First-principles data

trigonal Mo3MnIn2C2 (space group No. 156) | HLE17 | density of states within about 0.4 eV of the Fermi level 0.603 states/eV per atom | spin polarisation near the Fermi level -7.62 % | largest spin moment on one atom 3.138 μB
HfZrGa2Sn4 (space group Cmme), 2 + 2 superlattice | OFR2 | density of states within about 0.4 eV of the Fermi level 0.594 states/eV per atom
YbPd2Pt (space group P4/mmm) | rVV10+SOC | density of states within about 0.4 eV of the Fermi level 3.311 states/eV per atom
hexagonal Cu3Ni3Sn2 (space group No. 187), 1/1 superlattice | LDA | density of states within about 0.4 eV of the Fermi level 0.513 states/eV per atom
orthorhombic Hf2Ti2In2AlGa (space group No. 25), 2/2 superlattice | r2SCAN | density of states within about 0.4 eV of the Fermi level 0.676 states/eV per atom
tetragonal Ti2MoCu (space group No. 123) | LDA | density of states within about 0.4 eV of the Fermi level 0.988 states/eV per atom
trigonal VMoSe2Te2 (space group No. 156) | rev-vdW-DF2 | density of states within about 0.4 eV of the Fermi level 0.429 states/eV per atom | spin polarisation near the Fermi level -20.14 % | largest spin moment on one atom 0.791 μB
orthorhombic Ti6WIr5 (space group No. 65) | LDA | density of states within about 0.4 eV of the Fermi level 0.884 states/eV per atom
tetragonal Pd2AgGa (space group No. 123) | r2SCAN | density of states within about 0.4 eV of the Fermi level 0.282 states/eV per atom
monoclinic Sr2Cu2AlGaN2 (space group No. 11), 2/2 superlattice | PBEsol+D3(BJ)-ATM | density of states within about 0.4 eV of the Fermi level 0.280 states/eV per atom
tetragonal Zr4MnFe3 (space group No. 123) | HISS | density of states within about 0.4 eV of the Fermi level 0.217 states/eV per atom
orthorhombic TiCo2CuAl2 (space group No. 38) | r2SCAN | density of states within about 0.4 eV of the Fermi level 0.522 states/eV per atom
Ti3Ge (space group Pm-3n) | PBEsol | density of states within about 0.4 eV of the Fermi level 1.397 states/eV per atom
Ce2O3 (space group P-3m1) | OFR2 | density of states within about 0.4 eV of the Fermi level 1.247 states/eV per atom | spin polarisation near the Fermi level 91.69 % | largest spin moment on one atom 0.891 μB
trigonal Na2TiAlTe4 (space group No. 164), 2/2 superlattice | PBEsol | density of states within about 0.4 eV of the Fermi level 0.373 states/eV per atom | spin polarisation near the Fermi level 49.85 % | largest spin moment on one atom 0.653 μB
tetragonal ZrPtCuIn (space group No. 131) | LDA (VWN) | density of states within about 0.4 eV of the Fermi level 0.433 states/eV per atom
orthorhombic Ca4NiCo3 (space group No. 25) | LDA | density of states within about 0.4 eV of the Fermi level 1.095 states/eV per atom | spin polarisation near the Fermi level -33.08 % | largest spin moment on one atom 0.786 μB
Hf2Ta2InGa (space group P2/c), 2 + 2 superlattice | PBEsol | density of states within about 0.4 eV of the Fermi level 0.701 states/eV per atom
trigonal MgYAu2Zn2 (space group No. 164) | vdW-DF-cx | density of states within about 0.4 eV of the Fermi level 0.465 states/eV per atom
orthorhombic Ta5VPdAu (space group No. 25), 3/3 superlattice | r2SCAN | density of states within about 0.4 eV of the Fermi level 0.871 states/eV per atom | spin polarisation near the Fermi level 15.83 % | largest spin moment on one atom 1.421 μB
rhombohedral Ta3Nb3GaPt (space group No. 148), 2/2 superlattice | r2SCAN | density of states within about 0.4 eV of the Fermi level 1.054 states/eV per atom
MoP (space group P63/mmc) | PBEsol | density of states within about 0.4 eV of the Fermi level 0.415 states/eV per atom
orthorhombic In2Al2PNSb2 (space group No. 25), 1/1 superlattice | r2SCAN | density of states within about 0.4 eV of the Fermi level 0.163 states/eV per atom
tetragonal RhAl4 (space group No. 87) | MS2 (remark: doubtful: the average over energy may be far from the value at the Fermi level itself, and can even change the other way) | density of states within about 0.4 eV of the Fermi level 0.364 states/eV per atom
orthorhombic Ti3SnN (space group No. 63) | HSE06 | density of states within about 0.4 eV of the Fermi level 0.420 states/eV per atom
orthorhombic ZrTiSi (space group No. 28), 2/2 superlattice | r2SCAN | density of states within about 0.4 eV of the Fermi level 0.783 states/eV per atom
orthorhombic LaPtGe2 (space group No. 63) | HSEsol | density of states within about 0.4 eV of the Fermi level 0.282 states/eV per atom
trigonal NbSeS (space group No. 156), 4/4 superlattice | OFR2 | density of states within about 0.4 eV of the Fermi level 0.543 states/eV per atom
rhombohedral tantalum diselenide (space group No. 166) | r2SCAN+D3(BJ) | density of states within about 0.4 eV of the Fermi level 0.469 states/eV per atom
hexagonal Ti2GaO (space group No. 194) | HSE06 | density of states within about 0.4 eV of the Fermi level 0.498 states/eV per atom
tetragonal ordered Os4Al0.5Ga0.5 (space group No. 85), 2/2 superlattice | optPBE-vdW | density of states within about 0.4 eV of the Fermi level 1.013 states/eV per atom
monoclinic Nb2W2C3 (space group No. 12) | OFR2 | density of states within about 0.4 eV of the Fermi level 0.387 states/eV per atom